Calculated properties

With HSE, we obtain for a Rh_{i} center in 4H-SiC (4H polytype, charge +1, spin 1, about C3v symmetry, nucleus: Si with 4 C at 1.88 to 1.89 Å, 3.78 Å from the atom with the most spin, mean of 3 alike) (remark: the ground state is unsure; the isotropic part lacks core polarization) a ²⁹Si principal hyperfine coupling constant (smallest in magnitude) of -10.7 MHz, a ²⁹Si principal hyperfine coupling constant (intermediate in magnitude) of -11.0 MHz and a largest-magnitude principal component of A(²⁹Si) of -14.2 MHz.